At the RPBE level, Cl_Cu at the (101)[010] symmetric tilt grain boundary in θ-CuAl₂ (one impurity atom per 0.92 nm²) (remark: not checked against measurements; a lower structure of the clean boundary exists; the solute relaxes over 1 Å off that site) shows a solute binding energy at the most stable site relative to a substitutional site in bulk CuAl₂, negative if bound of -1.05 eV.